Calculated properties

When a C(i)-Pt(Si) pair in c-silicon (spin magnetic moments of 0 and 1 μB in charge states 0 and -1, respectively, metastable in charge state -1) is calculated with DD-r2SCAN (remark: the same atoms are lower as another defect; the spin is unsure; such values missed their lab check), the classical (Franck-Condon) emission energy for radiative electron capture at charge 0 is 0.39 eV, the vertical optical transition energy for electron ionization at q = -1 is 0.51 eV, the vertical emission energy for radiative hole capture at charge state -1 is 0.64 eV and the vertical photoionisation energy for hole release from charge state 0 is 0.76 eV.

When the band of the antisymmetric C-H stretch of CH3 bonded to O (4 modes per cell) at the reacting site after the step N-H* + SiPh(OMe)3 → N-SiPh(OMe)2* + MeOH on β-Si3N4(0001) (NH2: 6.0 nm⁻², NH: 6.0 nm⁻²) (A_cell = 1.5 nm²) is calculated with r2SCAN+rVV10 (remark: such values missed their lab check in r2SCAN+rVV10; the product may have lower forms), the ω_harm (intensity-weighted mean) is 3068 1/cm, the ν_anh (Morse estimate) is 2937 1/cm and the harmonic vibrational frequency upon H-to-D isotopic substitution is 2276 1/cm.